Calculated properties

Calculations on polar orthorhombic (Pca21) HfO2 with Ba on 6.25% of the cation sites and compensating vacancies on 3.12% of the O sites ((111) film at 0% biaxial strain, one quasi-random Hf30Ba2O62 cell, single domain, axis 1 the long one and 3 along the polarization as counted from fluorite) with r2SCAN+rVV10 (remark: not checked against measurements) yield a d33,eff of a clamped film along the film normal of -3.87 pm/V.
With LDA, we obtain for Ga,V-codoped polar orthorhombic HfO2 (Pca2₁) with 9.38% Ga and 9.38% V on the cation sites (unstressed, one Hf26Ga3V3O64 special quasi-random structure, single-domain, long axis labelled 1, positive 3 along the polarization relative to the fluorite parent phase) (remark: not checked against measurements; functionals disagree widely) a film piezoelectric modulus d33,f under substrate clamping, along c of -5.32 pm/V.
With PBEsol, we obtain for Ba,W-codoped polar orthorhombic Hf0.5Zr0.5O2 (Pca2₁) with 6.25% Ba and 6.25% W on the cation sites (unstressed, one Hf14Zr14Ba2W2O64 special quasi-random structure, single-domain, long axis labelled 1, positive 3 along the polarization relative to the fluorite parent phase) (remark: not checked against measurements) a film piezoelectric modulus d33,f under substrate clamping, along c of -5.82 pm/V.
With r2SCAN, we obtain for wurtzite GaN doped with 33.3% Lu on the cation sites ((0001) film, equibiaxial strain +2%, one SQS realization (Ga32Lu16N48), single polarization domain) (remark: the same calculation in r2SCAN+rVV10 missed its lab check) a d33,eff of a clamped film along the film normal of 11.29 pm/V.
With LDA, we obtain for polar orthorhombic HfO2 (space group 29) with cation-site La at 6.25% and compensating O vacancies on 1.56% of the O sublattice (Hf30La2O63 SQS (one configuration), (001) film, in-plane strain 0% biaxial, single domain, long axis labelled 1, polarization axis labelled 3 with its sense taken from the fluorite parent) (remark: not checked against measurements) a d33,eff of a clamped film along the film normal of -4.15 pm/V.
Calculations on polar orthorhombic (Pca21) Hf0.5Zr0.5O2 with N on 3.12% of the anion sites and compensating vacancies on 1.56% of the O sites ((111) film at 0% biaxial strain, one quasi-random Hf16Zr16O61N2 cell, single domain, axis 1 the long one and 3 along the polarization as counted from fluorite) with r2SCAN+rVV10 (remark: not checked against measurements) yield a d33,eff of a clamped film along the film normal of -1.63 pm/V.
With LDA, we obtain for Ba,W-codoped polar orthorhombic ZrO2 (Pca2₁) with 3.12% Ba and 3.12% W on the cation sites (unstressed, one Zr30BaWO64 special quasi-random structure, single-domain, long axis labelled 1, positive 3 along the polarization relative to the fluorite parent phase) (remark: not checked against measurements) a film piezoelectric modulus d33,f under substrate clamping, along c of -6.44 pm/V.
Calculations on polar orthorhombic (Pca21) ZrO2 with La on 12.5% of the cation sites and Mo on 6.25% of the cation sites (stress-free, one quasi-random Zr26La4Mo2O64 cell, single domain, axis 1 the long one and 3 along the polarization as counted from fluorite) with PBEsol (remark: not checked against measurements) yield a film piezoelectric modulus d33,f under substrate clamping, along c of -6.17 pm/V.